{"compound": "Pd₃Tl₂Se₂", "space_group": "R3̄m, rhombohedral", "system": "Te_Se defect, 1 in 8", "method": "DFT (PBEsol)", "substitution energy [eV]": 0.25}
{"compound": "Ti₃Nb₂Al₂C₃", "space_group": "R3̄m, rhombohedral", "system": "Nᵢ× defect, 40-atom cell", "method": "DFT (PBEsol)", "density of states within about 0.4 eV of the Fermi level [states/eV per atom]": 0.398}
{"compound": "Ti₃Cu₄Al₂", "space_group": "P3̄m1, trigonal", "system": "(112̄0) face, 8.5 Å film", "method": "DFT (PBEsol)", "work function [eV]": 4.40}
{"compound": "Y5RhPd4", "space_group": "P4/mmm", "method": "r2SCAN meta-GGA", "volume [Å³/atom]": 21.1}
{"compound": "Fe2ZnAl", "space_group": "P4/mmm", "method": "DFT-LDA", "density of states within about 0.4 eV of the Fermi level [states/eV per atom]": 0.817, "spin polarisation near the Fermi level [%]": -55.58, "largest spin moment on one atom [μB]": 2.033}
{"compound": "W₂MoCo₃", "space_group": "Pmm2, orthorhombic", "method": "r2SCAN meta-GGA", "density of states within about 0.2 eV of the Fermi level [states/eV per atom]": 1.082}
{"compound": "CaIrSn", "system": "(100) film, about 11 Å thick (on the ordered crystal's own axes), with Sr for the outermost Ca", "method": "rMS-RPBEl", "density of states within about 0.2 eV of the Fermi level [states/eV per atom]": 0.536}
{"compound": "Ti₃CoZn₂", "space_group": "P4/mmm, tetragonal", "method": "MACE-MPA-0 (machine-learned potential)", "elastic constant C44 [GPa]": 32.01, "Poisson's ratio (Hill average)": 0.377, "longitudinal speed of sound in a polycrystal [km/s]": 5.184, "transverse speed of sound in a polycrystal [km/s]": 2.302, "elastic Debye temperature [K]": 315.3}